potassium indium bromide (K2InBr5) (C2, No. 5); r²SCAN (remark: doubtful: two programs disagree under PBEsol); lattice constant a: 13.92 Å
h-MgO (P63/mmc), at 2 GPa; r²SCAN; lattice constant a: 3.462 Å; lattice constant c: 4.157 Å; density: 3.102 g/cm³; mean distance to the nearest neighbour: 1.999 Å; shortest distance from O to its first shell of neighbours: 1.999 Å; longest distance from O to its first shell of neighbours: 2.079 Å; vs lab value: MgO (periclase, Fm-3m) at ambient pressure: density = 3.6 g/cm³ (298 K)
TlAlMo2O8 (P-3m1); r²SCAN; lattice constant a: 5.566 Å; lattice constant c: 7.362 Å; density: 4.634 g/cm³; mean distance to the nearest neighbour: 1.869 Å
Cd2Fe3Si (R-3m), +1.6% biaxial strain in the (0001) plane; r²SCAN; lattice constant a: 5.264 Å; lattice constant c: 11.28 Å; density: 7.737 g/cm³; mean distance to the nearest neighbour: 2.541 Å; shortest distance from Fe to its first shell of neighbours: 2.417 Å; longest distance from Fe to its first shell of neighbours: 2.978 Å